Calculations on AgIn$_3$Sr in Cmcm with r²SCAN yield an energy width ΔE of the hyperbolic window of 0.00 eV and an average interband contribution to Im(ε) in the 800–2500 nm range of 30. Calculations on MgPt$_2$RhY$_3$Zn$_2$ in Amm2 with r²SCAN yield an energy width ΔE of the hyperbolic window of 0.00 eV and an average interband contribution to Im(ε) in the 800–2500 nm range of 44. Calculations on Al$_4$MnNi$_3$ in P4/mmm with r²SCAN yield an energy width ΔE of the hyperbolic window of 0.00 eV and an average interband contribution to Im(ε) in the 800–2500 nm range of 28. With r²SCAN, we obtain for Cu$_3$Ni$_3$Zn$_2$ in Pmmm an energy width ΔE of the hyperbolic window of 0.00 eV and an average interband contribution to Im(ε) in the 800–2500 nm range of 37. With r²SCAN, we obtain for Pd3Zn2In2 in C2/m an energy width ΔE of the hyperbolic window of 0.00 eV and an average interband contribution to Im(ε) in the 800–2500 nm range of 24. Calculations on MgPtZn in P-62m with r²SCAN yield an energy width ΔE of the hyperbolic window of 0.00 eV and an average interband contribution to Im(ε) in the 800–2500 nm range of 40. Calculations on Ca$_2$Ga$_3$GePt$_4$ in P-4m2 with r²SCAN yield an energy width ΔE of the hyperbolic window of 0.00 eV and an average interband contribution to Im(ε) in the 800–2500 nm range of 50. With r²SCAN, we obtain for Cu$_2$Ga$_3$La$_2$ in C2/m an energy width ΔE of the hyperbolic window of 0.00 eV and an average interband contribution to Im(ε) in the 800–2500 nm range of 42. Calculations on Ag$_2$AlGaSr in P4/nmm with r²SCAN yield an energy width ΔE of the hyperbolic window of 0.00 eV and an average interband contribution to Im(ε) in the 800–2500 nm range of 39. With r²SCAN, we obtain for Ag$_2$AuMg$_2$Sc$_2$Tl in P-4m2 an energy width ΔE of the hyperbolic window of 0.00 eV and an average interband contribution to Im(ε) in the 800–2500 nm range of 37. Calculations on AuBa$_2$Rh$_3$Sn$_4$ in P-4m2 with r²SCAN yield an energy width ΔE of the hyperbolic window of 0.00 eV and an average interband contribution to Im(ε) in the 800–2500 nm range of 35. With r²SCAN, we obtain for Au$_2$SbSc in P4/mmm an energy width ΔE of the hyperbolic window of 0.00 eV and an average interband contribution to Im(ε) in the 800–2500 nm range of 39. Calculations on TaNb4In in C2/m with r²SCAN yield an energy width ΔE of the hyperbolic window of 0.00 eV and an average interband contribution to Im(ε) in the 800–2500 nm range of 53. Calculations on Au$_2$CaGaZn in I-4m2 with r²SCAN yield an energy width ΔE of the hyperbolic window of 0.00 eV and an average interband contribution to Im(ε) in the 800–2500 nm range of 34. Calculations on La2GeSi3 in Fmmm with r²SCAN yield an energy width ΔE of the hyperbolic window of 0.00 eV and an average interband contribution to Im(ε) in the 800–2500 nm range of 40. With r²SCAN, we obtain for Co$_5$Ni$_3$ in I-4m2 an energy width ΔE of the hyperbolic window of 0.00 eV and an average interband contribution to Im(ε) in the 800–2500 nm range of 39. With r2SCAN+rVV10, we obtain for CaIrBi2 in P4/nmm an energy width ΔE of the hyperbolic window of 0.00 eV and an average interband contribution to Im(ε) in the 800–2500 nm range of 30. Calculations on Ni9Zn2Sn in P4/mmm with r²SCAN yield an energy width ΔE of the hyperbolic window of 0.00 eV and an average interband contribution to Im(ε) in the 800–2500 nm range of 57. Calculations on Ca$_2$LaZn$_2$ in Cmcm with r²SCAN yield an energy width ΔE of the hyperbolic window of 0.00 eV and an average interband contribution to Im(ε) in the 800–2500 nm range of 44. Calculations on La5In4Al in P4/mmm with r²SCAN yield an energy width ΔE of the hyperbolic window of 0.00 eV and an average interband contribution to Im(ε) in the 800–2500 nm range of 40. With r²SCAN, we obtain for Ca2MgAl in P4/mmm an energy width ΔE of the hyperbolic window of 0.00 eV and an average interband contribution to Im(ε) in the 800–2500 nm range of 33. Calculations on PdSb in P21/m with r²SCAN yield an energy width ΔE of the hyperbolic window of 0.00 eV and an average interband contribution to Im(ε) in the 800–2500 nm range of 43. Calculations on Mg2CuZn3 in P63/mmc with r²SCAN yield an energy width ΔE of the hyperbolic window of 0.00 eV and an average interband contribution to Im(ε) in the 800–2500 nm range of 48. Calculations on CaIn in I4/mmm with r²SCAN yield an energy width ΔE of the hyperbolic window of 0.00 eV and an average interband contribution to Im(ε) in the 800–2500 nm range of 39.